Relaxed structures from a DFT study of Cd on Al's site at the Al core of the 90° Shockley partial in AlSb (F-43m)

They can include metastable forms and reference structures, such as a clean host or a free molecule. Learned potentials proposed many of the starting structures, and made any amorphous part.

The defect in the dipole's cell (Al287CdSb288, charge +1), relaxed in r2SCAN:
576
Lattice="21.3824 -21.4636 0.0156 23.9224 21.4636 -0.0279 0 0 17.4789" pbc="T T T"
Sb 22.251 -18.342 0.021
Al 24.747 -17.433 0.026
Sb 17.073 -14.753 0.016
Sb 24.632 -14.757 0.015
Al 19.601 -13.857 0.017
Al 27.114 -13.808 0.008
Sb 11.96 -11.176 0.027
Sb 19.565 -11.176 0.011
Al 22.09 -10.285 0.007
Sb 22.13 -7.605 0.003
Al 9.361 -6.651 0.027
Al 24.652 -6.701 0
Al 32.135 -6.748 0.018
Sb 32.197 -4.072 0.018
Sb 9.207 -3.995 0.039
Sb 24.789 -4.021 -0.004
Al 4.177 -3.125 0.025
Al 1.246 0.452 0.035
Al 15.655 0.675 0.005
Sb 38.588 3.085 0.016
Sb 8.285 3.158 -0.001
Al 25.561 4.04 -0.008
Al 41.114 4.033 -0.004
Sb 18.18 6.722 -0.006
Sb 25.683 6.712 -0.003
Sb 33.327 6.652 0.037
Al 20.693 7.604 -0.008
Al 28.221 7.598 0.006
Al 35.872 7.579 0.005
Sb 20.719 10.271 0.001
Sb 28.261 10.276 0.003
Al 15.721 11.125 0.024
Al 23.226 11.181 -0.005
Al 30.794 11.169 0.019
Sb 30.772 13.849 0.005
Sb 23.189 13.857 -0.007
Al 18.188 14.672 -0.011
Al 25.702 14.757 -0.006
Sb 25.583 17.434 -0.013
Al 20.55 18.311 -0.016
Sb 3.803 -0.454 0.11
Al 8.785 0.503 0.099
Al 33.304 3.95 0.089
Sb 15.695 13.782 0.071
Al 34.719 -3.276 0.213
Sb 35.252 -0.668 0.735
Sb 37.897 -0.666 1.935
Al 12.006 0.749 1.859
Sb 13.388 -3.985 2.131
Sb 31.346 -0.498 2.124
Al 26.473 0.469 2.1
Sb 11.845 3.346 2.135
Al 9.455 7.664 2.128
Sb 18.49 -18.328 2.198
Al 21.003 -17.424 2.204
Sb 20.873 -14.752 2.198
Sb 28.355 -14.705 2.18
Al 15.757 -13.897 2.2
Al 23.384 -13.857 2.197
Sb 15.752 -11.196 2.193
Sb 23.344 -11.182 2.188
Sb 30.823 -11.154 2.168
Al 33.346 -10.35 2.18
Al 18.292 -10.293 2.198
Al 25.849 -10.273 2.19
Al 10.695 -10.234 2.216
Sb 33.339 -7.705 2.184
Sb 18.339 -7.603 2.2
Sb 25.883 -7.601 2.183
Sb 10.711 -7.524 2.201
Al 13.286 -6.652 2.163
Al 20.88 -6.714 2.19
Al 28.393 -6.714 2.178
Sb 5.472 -3.994 2.232
Sb 21.023 -4.032 2.191
Sb 28.497 -4.038 2.174
Al 38.264 -3.308 2.19
Al 15.96 -3.178 2.178
Al 31.008 -3.173 2.197
Al 7.999 -3.058 2.24
Al 23.564 -3.117 2.176
Sb 16.399 -0.497 2.227
Sb 23.911 -0.449 2.157
Al 18.964 0.445 2.168
Al 42.802 0.471 2.157
Sb 4.607 3.116 2.194
Sb 19.262 3.112 2.171
Sb 26.832 3.131 2.164
Al 37.185 3.894 2.197
Al 21.791 4.023 2.171
Al 29.414 4.002 2.177
Al 7.052 4.102 2.165
Al 14.37 4.127 2.199
Sb 37.134 6.611 2.182
Sb 21.915 6.696 2.179
Sb 29.503 6.688 2.183
Sb 14.435 6.772 2.173
Al 16.953 7.598 2.187
Al 24.434 7.612 2.181
Al 32.061 7.563 2.232
Sb 16.968 10.254 2.203
Sb 24.479 10.289 2.183
Sb 32.091 10.267 2.203
Al 19.467 11.153 2.186
Al 27.003 11.191 2.185
Sb 19.43 13.821 2.188
Sb 26.981 13.873 2.183
Al 21.922 14.735 2.179
Al 29.507 14.785 2.188
Sb 21.801 17.409 2.169
Al 24.29 18.324 2.169
Sb 23.94 20.996 2.178
Al 35.834 -6.856 2.298
Al 5.134 0.464 2.262
Sb 34.536 3.038 2.324
Sb 35.798 -4.206 2.425
Sb 7.754 -0.362 2.413
Al 33.793 0.459 2.656
Sb 12.729 -0.466 4.107
Al 38.911 0.454 4.238
Al 12.15 -3.112 4.3
Sb 27.592 -0.451 4.321
Sb 41.497 -0.466 4.28
Al 30.098 0.465 4.252
Sb 15.55 3.131 4.345
Al 25.57 4.035 4.347
Al 41.109 4.023 4.347
Sb 10.694 6.851 4.323
Al 20.551 18.331 4.347
Sb 22.256 -18.34 4.388
Al 24.752 -17.433 4.395
Sb 17.069 -14.765 4.379
Sb 24.627 -14.763 4.382
Al 19.599 -13.868 4.381
Al 27.118 -13.854 4.382
Sb 11.96 -11.193 4.392
Sb 19.569 -11.19 4.375
Sb 27.074 -11.19 4.372
Al 14.498 -10.267 4.384
Al 22.093 -10.294 4.373
Al 29.573 -10.311 4.359
Sb 29.574 -7.661 4.363
Sb 14.525 -7.57 4.371
Sb 22.136 -7.615 4.366
Al 32.096 -6.888 4.369
Al 17.078 -6.682 4.384
Al 24.653 -6.704 4.365
Al 9.451 -6.566 4.393
Sb 32.095 -4.254 4.357
Sb 39.487 -4.106 4.404
Sb 17.206 -3.986 4.406
Sb 24.785 -4.029 4.356
Sb 9.462 -3.833 4.398
Al 4.133 -3.137 4.397
Al 19.78 -3.125 4.377
Al 27.304 -3.122 4.353
Sb 3.795 -0.461 4.382
Sb 20.096 -0.452 4.404
Al 1.265 0.458 4.36
Al 15.22 0.475 4.417
Al 22.675 0.458 4.355
Sb 23.026 3.122 4.352
Sb 30.664 3.096 4.388
Sb 38.564 3.111 4.363
Sb 8.211 3.266 4.388
Al 18.063 4.019 4.364
Al 10.663 4.218 4.38
Sb 33.321 6.637 4.444
Sb 18.163 6.687 4.371
Sb 25.696 6.714 4.358
Al 13.21 7.649 4.365
Al 20.674 7.585 4.364
Al 28.236 7.613 4.362
Al 35.872 7.56 4.377
Sb 13.21 10.295 4.366
Sb 20.71 10.254 4.366
Sb 28.288 10.302 4.365
Al 15.729 11.111 4.398
Al 23.215 11.169 4.368
Al 30.827 11.217 4.377
Sb 15.715 13.758 4.442
Sb 23.178 13.844 4.365
Sb 30.835 13.922 4.368
Al 18.189 14.69 4.383
Al 25.688 14.744 4.364
Sb 25.553 17.418 4.362
Al 33.291 3.934 4.51
Al 34.515 -3.302 4.602
Al 8.798 0.677 4.734
Sb 34.014 -0.681 5.14
Al 11.127 0.676 5.892
Sb 31.356 -0.668 6.304
Sb 18.36 -7.603 6.55
Al 20.897 -6.713 6.55
Al 28.374 -6.749 6.548
Sb 28.45 -4.087 6.545
Sb 21.044 -4.035 6.544
Al 30.963 -3.298 6.53
Al 23.579 -3.118 6.543
Sb 23.914 -0.451 6.529
Sb 37.908 -0.513 6.475
Al 26.444 0.486 6.52
Al 42.785 0.455 6.47
Sb 19.268 3.104 6.546
Sb 26.811 3.146 6.542
Sb 11.897 3.189 6.467
Al 21.793 4.015 6.538
Al 29.377 4.034 6.545
Al 14.385 4.065 6.537
Sb 14.431 6.724 6.533
Sb 21.916 6.692 6.546
Al 24.436 7.601 6.544
Al 9.455 7.665 6.528
Sb 24.478 10.278 6.549
Sb 26.968 13.853 6.547
Al 21.925 14.744 6.548
Al 29.493 14.752 6.549
Sb 21.802 17.422 6.538
Al 24.293 18.334 6.545
Sb 23.965 21.011 6.517
Sb 18.464 -18.343 6.563
Al 20.984 -17.441 6.571
Sb 20.862 -14.767 6.568
Sb 28.351 -14.709 6.584
Al 15.804 -13.861 6.57
Al 23.375 -13.871 6.568
Sb 15.78 -11.177 6.56
Sb 23.335 -11.196 6.56
Sb 30.821 -11.148 6.552
Al 18.314 -10.284 6.559
Al 25.838 -10.289 6.554
Al 33.338 -10.324 6.57
Al 10.698 -10.246 6.577
Sb 33.335 -7.675 6.579
Sb 25.866 -7.62 6.551
Sb 10.707 -7.534 6.578
Al 35.842 -6.848 6.636
Al 13.262 -6.626 6.559
Sb 5.464 -4.036 6.566
Sb 13.313 -3.912 6.577
Al 38.225 -3.193 6.565
Al 7.98 -3.08 6.573
Al 15.924 -3.059 6.593
Al 4.883 0.446 6.623
Al 18.815 0.448 6.596
Sb 4.585 3.123 6.575
Al 37.28 4.013 6.584
Al 7.043 4.095 6.6
Sb 29.49 6.714 6.556
Sb 37.193 6.696 6.56
Al 16.94 7.586 6.56
Al 32.043 7.595 6.598
Sb 16.966 10.245 6.58
Sb 32.084 10.291 6.571
Al 19.469 11.136 6.554
Al 27.002 11.174 6.55
Sb 19.442 13.8 6.553
Sb 35.81 -4.196 6.714
Sb 7.368 -0.457 6.683
Sb 16.201 -0.377 6.739
Sb 34.741 3.085 6.7
Al 35.477 0.501 7.022
Sb 11.126 -0.441 8.364
Al 11.793 -3.046 8.646
Sb 27.764 -0.446 8.64
Al 39.161 0.444 8.608
Al 30.358 0.463 8.603
Sb 19.572 -11.185 8.746
Sb 27.086 -11.146 8.744
Al 14.502 -10.277 8.742
Al 22.095 -10.289 8.745
Al 29.59 -10.256 8.731
Sb 14.546 -7.583 8.718
Sb 22.138 -7.609 8.738
Sb 29.619 -7.594 8.738
Al 17.1 -6.707 8.733
Al 24.657 -6.7 8.737
Sb 39.476 -4.131 8.724
Sb 17.238 -4.026 8.72
Sb 24.799 -4.02 8.728
Al 19.802 -3.135 8.725
Al 27.32 -3.107 8.725
Sb 20.169 -0.471 8.7
Sb 41.667 -0.471 8.694
Al 22.694 0.461 8.7
Sb 8.295 3.121 8.741
Sb 23.029 3.125 8.724
Sb 30.695 3.119 8.704
Sb 15.635 3.261 8.729
Al 25.566 4.043 8.728
Al 41.116 4.025 8.736
Al 10.729 4.122 8.661
Al 18.126 4.087 8.731
Sb 18.203 6.739 8.74
Sb 25.687 6.716 8.735
Sb 10.703 6.774 8.688
Al 13.209 7.617 8.716
Al 20.705 7.619 8.733
Al 28.225 7.603 8.744
Al 35.873 7.575 8.745
Sb 13.211 10.264 8.723
Sb 20.728 10.284 8.741
Sb 28.267 10.283 8.742
Al 23.233 11.188 8.734
Sb 23.191 13.862 8.733
Sb 30.774 13.86 8.744
Al 18.187 14.672 8.729
Al 25.703 14.758 8.734
Sb 25.585 17.433 8.727
Al 20.547 18.312 8.725
Sb 22.24 -18.345 8.761
Al 24.733 -17.435 8.769
Sb 17.077 -14.763 8.757
Sb 24.627 -14.758 8.756
Al 19.604 -13.864 8.755
Al 27.109 -13.81 8.752
Sb 11.96 -11.18 8.768
Al 9.376 -6.677 8.768
Al 32.135 -6.747 8.756
Sb 32.198 -4.071 8.757
Sb 9.275 -3.997 8.775
Al 4.178 -3.127 8.767
Al 1.232 0.448 8.778
Al 8.636 0.429 8.838
Sb 38.588 3.083 8.756
Al 33.303 3.95 8.828
Sb 33.327 6.652 8.776
Al 15.717 11.125 8.764
Al 30.802 11.175 8.759
Sb 15.694 13.782 8.811
Sb 3.783 -0.46 8.855
Al 34.719 -3.276 8.952
Al 15.074 0.675 9.033
Sb 35.253 -0.668 9.476
Al 12.726 0.672 10.173
Sb 37.898 -0.666 10.675
Sb 13.331 -3.896 10.755
Al 26.487 0.472 10.829
Sb 11.934 3.186 10.812
Sb 18.489 -18.331 10.942
Al 21.001 -17.426 10.948
Sb 20.873 -14.754 10.94
Sb 28.356 -14.718 10.915
Al 15.759 -13.906 10.938
Al 23.383 -13.858 10.939
Sb 15.758 -11.208 10.927
Sb 23.344 -11.182 10.93
Sb 30.82 -11.153 10.903
Al 18.298 -10.301 10.929
Al 25.848 -10.27 10.93
Al 33.342 -10.347 10.918
Sb 33.338 -7.702 10.923
Sb 18.349 -7.614 10.922
Sb 25.883 -7.598 10.923
Sb 10.714 -7.522 10.949
Al 20.888 -6.718 10.921
Al 28.391 -6.707 10.92
Al 13.27 -6.608 10.866
Sb 21.042 -4.036 10.908
Sb 28.497 -4.032 10.915
Al 38.262 -3.308 10.931
Al 31.008 -3.172 10.936
Al 15.976 -3.088 10.88
Al 23.577 -3.115 10.906
Sb 16.566 -0.464 10.926
Sb 31.341 -0.497 10.862
Sb 23.934 -0.448 10.872
Al 19.054 0.445 10.918
Al 42.807 0.47 10.905
Sb 4.598 3.112 10.932
Sb 19.303 3.117 10.909
Sb 26.837 3.136 10.902
Al 37.184 3.892 10.937
Al 21.812 4.032 10.914
Al 29.417 4.006 10.916
Al 7.05 4.084 10.889
Al 14.375 4.167 10.873
Sb 37.134 6.61 10.923
Sb 21.929 6.704 10.917
Sb 29.506 6.693 10.923
Sb 14.45 6.804 10.917
Al 16.964 7.616 10.922
Al 24.444 7.618 10.921
Al 9.454 7.665 10.855
Sb 16.976 10.269 10.943
Sb 24.486 10.295 10.922
Sb 32.094 10.273 10.944
Al 19.473 11.163 10.925
Al 27.009 11.195 10.926
Sb 19.433 13.829 10.928
Sb 26.984 13.876 10.923
Al 21.925 14.741 10.919
Al 29.511 14.783 10.934
Sb 21.801 17.413 10.908
Al 24.29 18.326 10.908
Sb 23.948 20.999 10.933
Al 10.7 -10.235 10.957
Al 35.833 -6.855 11.037
Sb 5.498 -3.997 10.959
Al 8.03 -3.053 11.011
Al 5.102 0.457 11.016
Al 32.063 7.567 10.971
Sb 34.534 3.037 11.063
Sb 35.797 -4.205 11.165
Sb 7.701 -0.377 11.188
Al 33.79 0.459 11.395
Sb 12.774 -0.403 12.705
Al 12.198 -3.029 13.01
Sb 41.496 -0.465 13.023
Al 15.276 0.446 13.043
Al 30.096 0.466 12.993
Al 38.91 0.455 12.978
Sb 15.564 3.122 13.025
Al 10.702 4.176 12.983
Sb 10.705 6.821 13.025
Sb 22.258 -18.339 13.132
Al 24.755 -17.434 13.135
Sb 17.069 -14.764 13.121
Sb 24.628 -14.764 13.124
Al 19.599 -13.867 13.121
Al 27.12 -13.854 13.112
Sb 11.961 -11.189 13.135
Sb 19.569 -11.188 13.115
Sb 27.073 -11.19 13.11
Al 14.496 -10.257 13.098
Al 22.092 -10.292 13.113
Al 29.572 -10.31 13.095
Sb 29.573 -7.659 13.103
Sb 14.524 -7.556 13.069
Sb 22.135 -7.613 13.106
Al 32.095 -6.887 13.11
Al 17.087 -6.698 13.1
Al 24.651 -6.701 13.105
Al 9.464 -6.545 13.144
Sb 32.092 -4.253 13.099
Sb 39.487 -4.104 13.144
Sb 17.232 -4.012 13.074
Sb 24.784 -4.025 13.096
Al 4.141 -3.135 13.126
Al 19.803 -3.134 13.088
Al 27.302 -3.118 13.096
Sb 20.219 -0.471 13.116
Sb 27.588 -0.447 13.063
Al 1.278 0.46 13.12
Al 22.757 0.459 13.095
Sb 23.045 3.128 13.096
Sb 30.664 3.097 13.129
Sb 38.563 3.112 13.104
Sb 8.231 3.264 13.105
Al 18.065 4.019 13.079
Al 25.584 4.042 13.092
Al 41.109 4.023 13.09
Sb 18.173 6.689 13.103
Sb 25.705 6.721 13.1
Al 20.681 7.589 13.098
Al 28.243 7.62 13.104
Al 35.873 7.563 13.117
Al 13.206 7.663 13.089
Sb 13.207 10.306 13.107
Sb 20.715 10.258 13.104
Sb 28.295 10.309 13.106
Al 15.728 11.116 13.134
Al 23.219 11.173 13.106
Al 30.833 11.227 13.121
Sb 23.182 13.847 13.104
Sb 30.846 13.932 13.112
Al 18.189 14.692 13.123
Al 25.692 14.747 13.104
Sb 25.559 17.421 13.092
Al 20.551 18.332 13.088
Sb 9.5 -3.813 13.157
Sb 3.813 -0.458 13.161
Al 33.29 3.936 13.249
Sb 33.322 6.64 13.183
Sb 15.715 13.762 13.182
Al 34.513 -3.302 13.343
Al 8.826 0.677 13.456
Sb 34.009 -0.681 13.88
Al 11.205 0.769 14.509
Sb 31.352 -0.667 15.045
Sb 13.393 -3.934 15.214
Sb 37.904 -0.512 15.213
Al 42.784 0.458 15.212
Sb 11.886 3.27 15.155
Al 14.375 4.085 15.172
Al 9.466 7.654 15.23
Sb 18.466 -18.339 15.305
Al 20.987 -17.437 15.313
Sb 20.862 -14.762 15.31
Sb 28.357 -14.7 15.315
Al 23.375 -13.868 15.308
Al 15.8 -13.849 15.305
Sb 15.773 -11.163 15.289
Sb 23.333 -11.192 15.302
Sb 30.826 -11.157 15.28
Al 18.311 -10.281 15.297
Al 25.838 -10.288 15.292
Al 33.339 -10.322 15.31
Al 10.701 -10.227 15.319
Sb 33.335 -7.673 15.32
Sb 18.354 -7.601 15.286
Sb 25.863 -7.619 15.292
Sb 10.721 -7.514 15.325
Al 28.373 -6.75 15.29
Al 20.892 -6.714 15.29
Al 13.287 -6.612 15.264
Sb 28.445 -4.087 15.288
Sb 5.454 -4.026 15.294
Sb 21.037 -4.036 15.28
Al 30.959 -3.297 15.272
Al 15.969 -3.17 15.277
Al 38.225 -3.193 15.305
Al 7.975 -3.094 15.325
Al 23.576 -3.119 15.285
Sb 16.393 -0.49 15.268
Sb 23.933 -0.454 15.295
Al 18.966 0.446 15.282
Al 26.457 0.487 15.274
Sb 4.604 3.126 15.311
Sb 19.268 3.112 15.273
Sb 26.816 3.147 15.288
Al 21.799 4.022 15.277
Al 29.381 4.037 15.288
Al 37.28 4.016 15.323
Al 7.058 4.108 15.31
Sb 14.438 6.739 15.258
Sb 21.919 6.696 15.284
Sb 29.493 6.716 15.298
Sb 37.193 6.699 15.3
Al 16.947 7.595 15.283
Al 24.44 7.604 15.284
Al 32.046 7.6 15.339
Sb 16.969 10.251 15.317
Sb 24.479 10.281 15.288
Sb 32.089 10.296 15.312
Al 19.473 11.138 15.29
Al 27.003 11.178 15.29
Sb 19.444 13.801 15.292
Sb 26.973 13.857 15.286
Al 21.927 14.745 15.287
Al 29.498 14.76 15.292
Sb 21.807 17.423 15.276
Al 24.298 18.335 15.28
Sb 23.963 21.012 15.263
Al 35.842 -6.847 15.376
Al 4.957 0.456 15.385
Sb 34.74 3.086 15.44
Sb 35.81 -4.196 15.455
Sb 7.467 -0.446 15.461
Al 35.474 0.502 15.761
Sb 11.367 -0.318 17.057
Al 39.156 0.446 17.345
Al 30.358 0.461 17.349
Cd 11.855 -3.092 17.418
Sb 41.66 -0.472 17.431
Sb 27.764 -0.449 17.394
Sb 30.696 3.117 17.446
Sb 15.543 3.282 17.439
Al 10.704 4.168 17.355
Sb 10.701 6.807 17.42
Al 13.214 7.615 17.446
Sb 27.088 -11.146 17.481
Al 14.501 -10.269 17.479
Al 29.596 -10.267 17.465
Sb 14.539 -7.578 17.453
Sb 29.621 -7.602 17.475
Al 17.095 -6.719 17.478
Sb 39.479 -4.132 17.462
Sb 17.241 -4.038 17.47
Al 19.801 -3.149 17.47
Al 27.313 -3.109 17.469
Sb 20.16 -0.48 17.467
Al 22.692 0.458 17.459
Sb 23.02 3.122 17.467
Al 18.104 4.066 17.46
Sb 13.216 10.263 17.463
